Calculated properties

the step in which adsorbed CHCHCC(O)CH2CH2CC and adsorbed O react to give adsorbed CCHCC(O)CH2CH2CC and adsorbed OH on Ir(100) was studied in r2SCAN+rVV10//rev-vdW-DF2 (remark: the same calculation in rev-vdW-DF2 missed its lab check), where its activation energy relative to the separately adsorbed reactants equals 1.02 eV.
Within r2SCAN+rVV10//rev-vdW-DF2, the step in which adsorbed RhCl(CO)2 and adsorbed B react to give adsorbed Rh(CO)2 and adsorbed BCl on Rh(100) (remark: the same calculation in rev-vdW-DF2 missed its lab check) is found to have an activation energy relative to the separately adsorbed reactants of 0.85 eV.
the step in which adsorbed MoO2(CH3)I and adsorbed H react to give adsorbed MoO2I and adsorbed CH4 on Mo(111) was studied in rev-vdW-DF2 (remark: this method missed its lab check), where its activation energy relative to the separately adsorbed reactants equals 0.93 eV.
Within RPBE//rev-vdW-DF2, the reaction Ru(EtCp)2* + O* → Ru(EtCp)* + cyclo[C(CH2CH3)(O)CHCHCHCH]* on Ru(0001) precovered with 7.5 O per nm² (lateral cell area: 1.59 nm²) (remark: the path may rise further; only an estimate, as no saddle converged) is found to have an activation energy relative to the separately adsorbed reactants of 1.91 eV.
the reaction HfCp2(NH)* + H* → HfCp(NH)* + CpH* on Hf/N-terminated HfN(100) was studied in rev-vdW-DF2 (remark: this method missed its lab check; an adsorbate's ring lies on the surface, and has nearly left its metal; the saddle is only one stage's, and another may be higher; the barrier may be far too high, as the path may not begin at the reactant's lowest pose; DFT didn't follow the whole path), where its activation energy relative to the separately adsorbed reactants equals 1.94 eV.
Within r2SCAN+rVV10//rev-vdW-DF2, the surface step NH3* + I* → NH2* + HI* on the Al/Cu-terminated (001) surface of η2-CuAl, indexed with b < c < a (remark: the same calculation in rev-vdW-DF2 missed its lab check; a lower minimum lies just before the saddle) is found to have an activation energy relative to the separately adsorbed reactants of 2.13 eV.